DFT results

Compound & Case & Method & H-Br distance (forming bond) [Å] & H-Br Mayer bond order (forming bond) \\
\hline
TS of the protolysis BBr3(g) + CH3CH(CH3)OH(g) → BBr2OCH(CH3)2(g) + HBr(g) & singlet path & ωB97X-D3(BJ) & 1.73 & 0.52 \\
TS of the protolysis Ta(OH)Br4(g) + H2O(g) → Ta(OH)2Br3(g) + HBr(g) & singlet path & ωB97X-D3(BJ) & 1.53 & 0.73 \\